crystal & symmetry & method & result \\
\hline
Mn2SiO5 & Pnnm & r2SCAN+U & hole mass (along c) 2.1 m_e; hole mass (along b) 2.5 m_e; hole mass (along a) 3.7 m_e \\
tetragonal Ruddlesden-Popper Hf$_{2}$Sr$_{3}$O$_{7}$ & I4/mmm & r2SCAN & hole mass (in the ab plane) 2.6 m_e; hole mass (along c) 1.3 m_e \\
Na2CdTiF8 & Cmmm & r2SCAN & hole mass (along a) 1.1 m_e; hole mass (along c) 1.6 m_e \\
K3HoAc2Se6 & C2/m & r2SCAN+rVV10 & hole mass (along a) 0.92 m_e; hole mass (along b) 0.93 m_e; hole mass (normal to the ab plane) 3.0 m_e \\
ordered Mg$_{0.5}$Zn$_{0.5}$Se & Pmc2$_{1}$ & r2SCAN+rVV10 & hole mass (along a) 1.1 m_e; hole mass (along c) 1.6 m_e; hole mass (along b) 1.7 m_e \\
V$_{4}$CuLiO$_{12}$ & C2 & r2SCAN & hole mass (at 20° from the normal to the bc plane) 2.1 m_e; hole mass (along b) 3.0 m_e; hole mass (at 20° from c) 9.4 m_e \\
CsC$_{4}$O$_{2}$N$_{2}$H$_{3}$S & C2/m & r2SCAN & hole mass (along a) 1.9 m_e; hole mass (normal to the ab plane) 2.5 m_e; hole mass (along b) 14 m_e \\
AlAsS4 & P222 & r2SCAN+rVV10 & hole mass (along b) 1.3 m_e; hole mass (along a) 2.6 m_e; hole mass (along c) 5.3 m_e \\
C2H8Cl6CuNZr & P21/c & r2SCAN+rVV10 & hole mass (along b) 19 m_e; hole mass (at 6° from a) 19 m_e \\
CsPbVI6 & P1 & r2SCAN+U+rVV10 & hole mass (at 23° from [01−1]) 1.9 m_e; hole mass (at 15° from [1−1−1]) 2.9 m_e; hole mass (at 3° from [110]) 4.4 m_e \\
Ba$_{2}$Sb$_{3}$ & P2$_{1}$/c & r2SCAN+rVV10 & hole mass (along c) 0.39 m_e; hole mass (along b) 0.83 m_e; hole mass (along a) 0.97 m_e \\
MnSrOSe & P2$_{1}$/m & r2SCAN & hole mass (along b) 1.9 m_e; hole mass (along a) 3.5 m_e; hole mass (normal to the ab plane) 33 m_e \\
CsCdAsSe3 & P21/c & r2SCAN+rVV10 & hole mass (at 5° from the normal to the ab plane) 1.2 m_e; hole mass (at 5° from a) 3.3 m_e; hole mass (along b) 4.9 m_e \\
GaYCa$_{2}$Te$_{5}$ & Cmc2$_{1}$ & r2SCAN+rVV10 & hole mass (along b) 0.61 m_e; hole mass (along a) 1.2 m_e; hole mass (along c) 1.6 m_e \\
HgAg$_{2}$CaCl$_{6}$ & R3 & r2SCAN+rVV10 & hole mass (in the ab plane) 2.9 m_e; hole mass (along c) 2.1 m_e \\
tellurium dioxide & Pmc2$_{1}$ & r2SCAN+rVV10 & hole mass (along c) 0.72 m_e; hole mass (along a) 1.1 m_e; hole mass (along b) 7.8 m_e \\
C$_{11}$H$_{13}$ClN$_{2}$O$_{2}$ & P2$_{1}$ & r2SCAN+rVV10 & hole mass (along b) 2.2 m_e \\
Ta$_{5}$KO$_{13}$ & Pbcm & r2SCAN & hole mass (along a) 1.5 m_e; hole mass (along b) 5.3 m_e \\
Pm$_{2}$GeCl$_{2}$ & R-3m & r2SCAN+rVV10 & hole mass (in the ab plane) 0.69 m_e; hole mass (along c) 12 m_e \\
TeO$_{2}$F$_{2}$ & P4/mmm & r2SCAN+rVV10 & hole mass (in the ab plane) 0.78 m_e \\
C2H8CdN4O8Re2S2 & P-1 & r2SCAN+rVV10 & hole mass (at 4° from c) 2.3 m_e; hole mass (at 4° from [1−10]) 19 m_e \\
InZnRbBr$_{4}$ & P2$_{1}$/m & r2SCAN+rVV10 & hole mass (along b) 1.1 m_e; hole mass (at 4° from the normal to the ab plane) 1.4 m_e; hole mass (at 4° from a) 3.5 m_e \\
PuIn$_{2}$Ba$_{3}$O$_{9}$ & P-3m1 & r2SCAN & hole mass (in the ab plane) 11 m_e \\
Ac$_{6}$CmO$_{12}$ & R-3 & r2SCAN & hole mass (in the ab plane) 5.7 m_e; hole mass (along c) 14 m_e \\